## cyclo[CCHCH2CHCHCHCHCH]_ad + O_ad → cyclo[CCCH2CHCHCHCHCH]_ad + OH_ad on the (100) surface of Rh
harmonic transition-state theory on rev-vdW-DF2 results
remark: this method missed its lab check on barriers
200 °C forward rate constant per site at unit coverages, log10(k/s⁻¹): 1.6
300 °C forward rate constant per site at unit coverages, log10(k/s⁻¹): 3.5
400 °C forward rate constant per site at unit coverages, log10(k/s⁻¹): 4.8
log10 of the reverse reaction rate per site in s⁻¹ at unit coverages and 300 °C: 2.1